crystal, symmetry, functional, remark, lattice constant c [Å]
PbSnSe2, P4mm, rev-vdW-DF2, doubtful, 4.087